Computed values

Q: What does r²SCAN on HSE06 geometries give for the point defect Tc<sub>Si</sub> in β-silicon nitride [No. 176] (0 charge state, S = 1/2, symmetry close to Cs)?
A: The total nitrogen spin population is 0.25 electrons, the total silicon spin population is 0.04 electrons and the total technetium spin population is 0.71 electrons.

Task: estimate the HSE06//r²SCAN+rVV10 result for a single antimony adatom on a bare GaAs(110) surface (remark: the same calculation in r2SCAN+rVV10 missed its lab check on barriers).
Answer: ΔE<sub>hop</sub>, easy direction 0.392 eV and hopping diffusion barrier E<sub>hop</sub> along the next-easiest direction after the easiest 1.163 eV

Q: What does HSE06 on r²SCAN+rVV10 geometries give for zinc blende AlN with Be on 25% of the cation sites and Hf on 25% of the cation sites (stress-free, one quasi-random Al24Be12Hf12N48 cell) (remark: this method missed its lab check)?
A: The calculated energy band gap (counting any defect levels) is 3.0 eV.

Task: estimate the r²SCAN molecular dynamics result for one impact of a neutral 25 eV H atom on bare Ru(0001) (incident along the normal, on a line that passes 0.77 Å from Ru at the top and 1.30 Å from Ru 2.0 Å below the top, slab at 0 K, depths below the host's highest atom, negative above it) (remark: one trajectory, not a mean; leaves out the loss to the electrons, which may be larger).
Answer: kinetic energy (KE) of the bombarding particle after 13.5 fs 25.08 eV

Q: What does HSE06 on r²SCAN geometries give for an O atom (bonded to 3 Ga; 3.25 Å from the defect) at an O vacancy holding one H (charge -1; as H on metal; the missing O was bonded to 3 Ga; nearest metals Ga at 1.4 Å, Ga at 1.9 Å, Ga at 2.0 Å, Ga at 3.2 Å and Ga at 3.5 Å) in a-In-Ga-O (cation ratio In:Ga = 1:5) (remark: such values missed their lab check; a learned potential made the glass; metals trap two of the electrons, and in HSE06 such forms are almost never as stable as charge +1; the sign means little, as η is near 1)?
A: The nuclear quadrupole coupling constant C_Q of ¹⁷O is -2.62 MHz.

Q: What does optB88-vdW//rev-vdW-DF2 give for the surface step HI* + Cl* → HCl* + I* on an Ir(111) slab carrying 7.8 preadsorbed Cl atoms per nm² (supercell area of 1.03 nm²) (remark: the same calculation in rev-vdW-DF2 missed its lab check on clean surfaces' barriers; the layer rearranges into a higher form than its reference, and a lower one may exist; the barrier may be too high, as the path starts above the reactants' lowest state; the search may have missed a lower arrangement of the layer)?
A: The E<sub>act</sub> vs. separately adsorbed reactants is 1.08 eV and the reverse activation barrier from the separately adsorbed products is 1.82 eV.

Q: What does r²SCAN+rVV10 give for erbium-doped tetragonal Hf<sub>0.5</sub>Zr<sub>0.5</sub>O<sub>2</sub> (space group P42/nmc) with Er on 6.25% of its cation sites and compensating vacancies on 1.56% of its O sites (film constrained in plane to the (001) net of the polar phase, biaxially strained by 0%, own lowest-energy orientation, alloy modeled by one Hf<sub>15</sub>Zr<sub>15</sub>Er<sub>2</sub>O<sub>63</sub> SQS) (remark: the tetragonal cell is distorted, and is tetragonal only on average)?
A: The effective CN of Er is 7.5.

Task: estimate the TASK on r²SCAN geometries result for Ge_Ga-doped α-Ga<sub>2</sub>O<sub>3</sub> (R-3c) at 3.12% Ga-site occupancy (1.3×10^21 cm^-3) (periodically repeated neutral dopants, lattice constants fixed at the undoped r2SCAN values, no SOC) (remark: not checked against measurements).
Answer: ε<sub>F</sub> − ε<sub>c</sub> for rigid undoped-host bands at matched electron concentration 1.208 eV and Fermi-level DOS of the undoped crystal in the rigid-band approximation (RBA) at the same electron density n 2e+21 per eV per cm³

Q: What does optB88-vdW//rev-vdW-DF2 give for the reaction HfH(NH2)Cl* → HfH(NH2)* + Cl* on Hf/N-terminated HfN(100) (remark: this method puts whole depositions too far uphill)?
A: The Δ<sub>r</sub>E for separately adsorbed species is 0.34 eV.

Task: estimate the rev-vdW-DF2 result for CH3 adsorbed on Si-terminated tetragonal MoSi2(112) precovered with 3.6 (Cp) per nm² (supercell area of 1.65 nm²) (remark: this method missed its lab check on clean surfaces; the search may have missed a lower arrangement of the layer; the clean surface's cell may differ in width).
Answer: ΔE<sub>ads</sub> relative to the clean surface (positive = weaker adsorption) 0.54 eV

Task: estimate the harmonic transition-state theory on r²SCAN+rVV10//rev-vdW-DF2 result for the reaction Cu(Me-amd)* → Cu(CH3NC(CH3)NCH2)* + H* on Al-terminated θ-CuAl2(001) precovered with 6.8 CH3 per nm² (1.46 nm² cell, Me-amd: N,N'-dimethylacetamidinate) (remark: the same calculation in rev-vdW-DF2 missed its lab check on clean surfaces' barriers; the surface itself rearranges; the layer rearranges into a higher form than its reference, and a lower one may exist; may be too fast, as any rise to the separated fragments isn't counted).
Answer: log10 of the forward rate coefficient in s⁻¹ at 200 °C -5.9, log10 of the forward rate coefficient in s⁻¹ at 300 °C -2.6, log10 of the forward rate coefficient in s⁻¹ at 400 °C -0.2 and log10 γ (reaction probability per gas-phase collision with the surface, no blocking by the layer, 300 °C) 0.0

Task: estimate the DD-PBE0 on HSE06 geometries result for Zn<sub>Al</sub>–Ge<sub>Al</sub> in α-alumina [No. 167] (charge -1, spin 1/2, about C3 symmetry, nucleus: O with 2 Al at 1.83 Å, 1 Ge at 1.99 Å and 1 Zn at 2.22 Å, 1.99 Å from the atom with the most spin, mean of 3 alike) (remark: this charge is never the stable one).
Answer: isotropic ¹⁷O hyperfine constant A<sub>iso</sub> -57.9 MHz, ¹⁷O anisotropic HFCC A<sub>aniso</sub> (A∥ = A<sub>iso</sub> + 2A_aniso) -9.92 MHz, ¹⁷O quadrupole coupling constant 3.18 MHz and ∫(ρ↑ − ρ↓) dV over the atom's Voronoi cell 0.058 electrons

Q: What does DFT (r2SCAN) give for a Si dangling bond backed by two O and one Si near the SiO<sub>2</sub>/Si(111) interface (1.4 Å into the amorphous SiO2 from interface 1, total charge 0, reaction: Si• + NH3 → Si-NH2 + H) (remark: one path at one site in one model; the bonds that change differ from those named; the released atom ends up bonded, not free; only one step of a longer route, starting from an intermediate; only H's modes are counted; not checked against measurements)?
A: The ΔZPE of the forward barrier for H is -0.231 eV, the ZPE correction to the forward barrier (D) is -0.164 eV, the zero-point vibrational energy correction to the reverse activation barrier, ordinary hydrogen (¹H) is -0.069 eV and the ΔE<sub>ZPE</sub>,rev (D) is -0.049 eV.

Q: What does DFT (r2SCAN) give for a Zn atom (neighbours O at 1.94, 1.96, 2.01 and 2.10 Å; nearest metal Zn at 2.90 Å; 2.44 Å from the defect) at interstitial H (charge +1; as a hydroxyl; nearest metals Zn at 2.4 Å, Zn at 2.4 Å, In at 2.5 Å, In at 2.6 Å and In at 2.7 Å) in amorphous 2:1:3 indium-gallium-zinc oxide (remark: such values missed their lab check; a learned potential made the glass)?
A: The ⁶⁷Zn quadrupole coupling constant (C_Q) is 30.0 MHz and the EFG asymmetry parameter η is 0.56.

Task: estimate the r²SCAN+rVV10 result for ZrO<sub>2</sub>:La (Pca2₁, 6.25% cation-site substitution, 1.56% of O sites vacant for charge balance) ((001) film, ε<sub>xx</sub> = ε<sub>yy</sub> = +1%, single SQS cell (Zr<sub>30</sub>La<sub>2</sub>O<sub>63</sub>)).
Answer: half the trace of the in-plane stress tensor (tensile positive) 3.8 GPa

Q: What does transition-state theory on RPBE with r²SCAN+rVV10's prefactor give for a single W adatom on bare WC(0001), ending in W (remark: the same calculation in r2SCAN+rVV10 missed its lab check on barriers)?
A: The rate constant k<sub>hop</sub>(25 °C) per path, easiest direction is 3700 s⁻¹, the rate constant k<sub>hop</sub>(100 °C) per path, easiest direction is 210000 s⁻¹, the rate constant k<sub>hop</sub>(250 °C) per path, easiest direction is 2.1e+07 s⁻¹ and the rate constant k<sub>hop</sub>(400 °C) per path, easiest direction is 2.7e+08 s⁻¹.

Q: What does transition-state theory on RPBE//r²SCAN+rVV10 give for the reaction O-H* + (O)2Zr(C5H5)(NMe2)* → (O)3Zr(C5H5)* + HNMe2 (later ligand exchange; following O-H* + ZrCp(NMe2)3 → O-Zr(C5H5)(NMe2)2* + HNMe2 and then O-H* + O-Zr(C5H5)(NMe2)2* → (O)2Zr(C5H5)(NMe2)* + HNMe2; the grafted Zr is bonded to three O of the surface) on monoclinic HfO<sub>2</sub>(001) hydroxylated to 7.6 bridging OH/nm² (cell area 1.06 nm²) (remark: r2SCAN+rVV10 missed its lab check on barriers; a higher saddle may lie on the way)?
A: The log₁₀(k/s⁻¹) for barrier crossing at 100 °C is 8.2, the log₁₀(k/s⁻¹) for barrier crossing at 200 °C is 9.3, the log₁₀(k/s⁻¹) for barrier crossing at 300 °C is 10.0 and the log₁₀(k/s⁻¹) for barrier crossing at 400 °C is 10.6.

Task: estimate the transition-state theory on ωB97M-V//r²SCAN+rVV10 result for the etch step (*Ge)GeF3 → *GeF + GeF2(g) (GeF2 leaving; once the site has reacted with 2 F2) on (100)-(2×1) Si<sub>0.5</sub>Ge<sub>0.5</sub> with one F on each dimer atom (1.22 nm² supercell) (remark: r2SCAN+rVV10 missed its lab check on barriers; one random arrangement of the alloy; other bonds change too; the products lie above the transition state).
Answer: log10 of the rate constant for crossing the barrier (in s⁻¹) at 25 °C -8.3, log10 of the rate constant for crossing the barrier (in s⁻¹) at 250 °C 1.1 and log10 of the rate constant for crossing the barrier (in s⁻¹) at 600 °C 6.1

Task: estimate the PBE0-D3(BJ)/SMD//B3LYP-D4 result for the aqueous cleavage of the Ti-O bond of Ti(OH)3-OTi(OH)3 (a cluster model of TiO2) by F⁻ (3 further explicit waters, etchant at 1 mol/L, a path on which the metal first binds the new group) (remark: this method missed its lab check; the metal has fewer neighbors than in many solids, so may react far more easily than its film; the metal may hold too few waters; ωB97M-V's barriers on metals are below measured ones; forms with a further bridge, which can be much lower, were left out).
Answer: ΔG‡ at 25 °C (maximum rise in G from the reactants or any prior minimum) 61.3 kJ mol⁻¹ and log10 of the Eyring rate constant per bond (s⁻¹) at 25 °C and 1 M etchant 2.1

Task: estimate the DD-r²SCAN result for Hf<sub>Al</sub>–Ga<sub>Al</sub> in 2H-aluminum nitride (minimum-energy configuration at every charge state) (remark: not checked against measurements).
Answer: donor level (+1/0) above E<sub>v</sub> 5.45 eV, pressure coefficient of ε(+1/0) − E<sub>V</sub> 10 meV/GPa and shift per unit pressure of the (+1/0) trap depth measured from the conduction band edge, E<sub>C</sub> − E<sub>T</sub> 33 meV/GPa

Q: What does binary-encounter-Bethe (BEB) theory on G0W0 levels//ωB97X-D3(BJ) give for gaseous SiH(OMe)3 (name: trimethoxysilane) (remark: this method missed its lab check)?
A: The total electron-impact ionization cross section at the peak is 17.2 Å².

Task: estimate the LAK with a full core hole on r²SCAN geometries result for an O atom (neighbours Ga at 1.85 Å (which has 3 O), Ga at 1.88 Å (4 O), Zn at 1.92 Å (3 O); 2.8 Å from the defect) at an O vacancy (charge 0; the missing O was bonded to 2 Ga and 2 Zn; nearest metals Zn at 1.7 Å, Ga at 1.8 Å, Ga at 1.8 Å, Zn at 2.6 Å and Zn at 3.1 Å) in a-Ga-Zn-O (cation ratio Ga:Zn = 1:1) (1 eV broadening applied, energy calibrant: measured ZnO peak) (remark: such values missed their lab check; a learned potential made the glass).
Answer: O K-edge absorption onset at a cross section of 0.25 Mb 532.35 eV, centroid energy of the O K-edge absorption spectrum between 528 and 548 eV 538.79 eV, position of the 1st of 3 absorption peaks at the O K edge 533.5 eV, photon energy of O K-edge absorption peak 2 of 3 537.1 eV and oxygen K-edge NEXAFS peak position (3rd peak out of 3) 546.3 eV

Q: What does DFT (r2SCAN) give for cleavage through a sheet of O on Si sites in the (111) plane of CoSi2 [Fm-3m] (fluorite-type structure, 2.05 O per nm² or 1 per 4 primitive cells of the plane, neutral cell, cut between atomic planes 1.53 Å apart, with Si outermost on both sides) (remark: not checked against measurements; r2SCAN probably overstates the clean faces' magnetism)?
A: The change in work of separation per O solute atom vs. the undoped crystal, without surface relaxation is -1.61 eV, the peak tensile stress in unrelaxed cleavage is 25.5 GPa and the relative change in peak traction with respect to the pure crystal is -17.1 %.

Task: estimate the r²SCAN+rVV10 result for Be on Mg's site in Mg3CdTe4 [P-43m] (an ordered alloy).
Answer: Bader charge of the Be atom in charge state 0 1.57 e

Q: What does r²SCAN with a full core hole give for an O atom (neighbours In at 2.03 Å (which has 5 O), In at 2.09 Å (6 O), In at 2.12 Å (5 O)) in amorphous In-Ga oxide (In:Ga = 1:1) (defect-free, quenched sample 5, 1 eV broadening, energy scale calibrated to ZnO's measured peak) (remark: not checked against measurements; a learned potential made the glass)?
A: The oxygen K-edge photoabsorption cross section at peak 1 of 5 is 0.92 Mb, the maximum cross-section σ<sub>max</sub> of O K-edge absorption peak 2 of 5 is 0.76 Mb, the O K-edge NEXAFS cross section at the 3rd of 5 maxima is 0.59 Mb, the peak absorption cross section σ<sub>peak</sub> at the oxygen K edge (4th peak out of 5) is 0.37 Mb and the peak absorption cross section σ<sub>peak</sub> at the oxygen K edge (5th peak out of 5) is 0.41 Mb.

Task: estimate the hybrid DFT (HSE06) result for the point defect Sb<sub>C</sub> in diamond (carbon) (charge 0, spin 1/2, about C3v symmetry, nucleus: C with 4 C at 1.53 to 1.57 Å, 2.97 Å from the atom with the most spin, mean of 3 alike) (remark: the cell is far too small for this state).
Answer: isotropic HFCC for ¹³C 40.3 MHz, dipolar part of the ¹³C hyperfine interaction, (A∥ − A<sub>iso</sub>)/2 0.90 MHz, ∫(ρ↑ − ρ↓) dV over the atom's Voronoi cell 0.013 electrons, integrated s spin density inside the atomic PAW sphere 0.005 electrons and site-projected net spin of p character (PAW sphere) 0.003 electrons

Q: What does hybrid DFT (HSE06) give for Sn on Si's site next to Zr on Si's site in α-quartz SiO2 [P3221] (charge +1, spin 1/2, about C1 symmetry, nucleus: Si with 4 O at 1.61 to 1.62 Å, 4.73 Å from the atom with the most spin) (remark: the isotropic part lacks core polarization)?
A: The Si-29 contact hyperfine constant is 0.70 MHz and the axial spin-dipolar term b of the ²⁹Si A-tensor (A∥ = a<sub>iso</sub> + 2b) is -0.10 MHz.

Task: estimate the HSE06-D3(BJ)//r²SCAN+rVV10 result for the etch step CCl4(g) → CCl3 (on 2 Mg) + Cl (on 2 Mg), where the CCl3 is held only through its Cl, with no bond from its C to the surface (CCl4 breaking its C-Cl bond) on pristine MgO(100) (cell area 1.41 nm²) (remark: the saddle may be that of another motion).
Answer: calculated E<sub>gap</sub> (thin slab, incl. surface states, TS) 1.67 eV

Task: estimate the r²SCAN ΔSCF on HSE06 geometries result for an added S atom (bonded to 3 In at 2.47 to 2.58 Å and 1 Zn at 2.56 Å; 1.5 Å into the amorphous InGaZnO4 from the interface) at an O vacancy with added S (charge 0; 1.5 Å into the amorphous InGaZnO4 from the interface) in a stack of amorphous SiO2 on amorphous InGaZnO4 (remark: atoms' shifts narrowly missed their lab check; one small model of the interface).
Answer: S 2p3/2 core-level binding energy referenced to the a-InGaZnO<sub>4</sub> VBM (calibrated against one experimental line) 160.47 eV

Q: What does RPBE-D3//r²SCAN+rVV10 give for RuO<sub>4</sub> on GaN(0001) where each top Ga atom carries either NH<sub>2</sub> (three in four) or NH<sub>3</sub> (one in four) (associative (non-dissociative) adsorption at 0.95 nm⁻²) (remark: not checked against measurements; the gap nearly closes, so it's sensitive to the cell and method; the slab has an unscreened polarization field)?
A: The adsorbate binding energy E<sub>b</sub> (more negative = stronger binding) is -0.46 eV.

Task: estimate the r²SCAN+rVV10 result for the reaction NH3(g) + CH3* → NH2* + CH4(g) (exchange with a surface group; the molecule's H atom bonds to the surface group's C atom, and the rest of the molecule stays on the surface) at a surface Ga atom on GaN(10-10), otherwise clean, with a single Si in the closest top site of the same kind not bonded to the site (neighbouring N capped by H, 1.32 nm² simulation cell) (remark: its electronic state is in doubt).
Answer: zero-point vibrational contribution to the activation energy out of the adsorbed precursor state -0.14 eV and ZPE contribution to the saddle-point energy relative to the separated reactants 0.00 eV

Q: What does DFT (r2SCAN) give for a free-standing 2.9 nm thick (0001) film of Re [P63/mmc] (13 atomic layers, 300 K, current along [1-100]) (remark: not checked against measurements; a lower magnetic state may have been missed)?
A: The G<sub>ball</sub>/W (ΔE<sub>F</sub> = -0.2 eV) is 45.0 G₀/nm, the G<sub>ball</sub>/W (ΔE<sub>F</sub> = -0.1 eV) is 42.3 G₀/nm, the G<sub>ball</sub>/W (ΔE<sub>F</sub> = +0.1 eV) is 39.2 G₀/nm and the G<sub>ball</sub>/W (ΔE<sub>F</sub> = +0.2 eV) is 38.6 G₀/nm.